According to r2SCAN, monoclinic As2 Au1 Sn1 in C2/m has an Im ε_inter at ħω = 0.5 eV of 19, an Im ε_inter at ħω = 0.75 eV of 26, an Im ε_inter at ħω = 1 eV of 33, an Im ε_inter at ħω = 1.25 eV of 35, an Im ε_inter at ħω = 1.5 eV of 30 and an Im ε_inter at ħω = 2 eV of 21.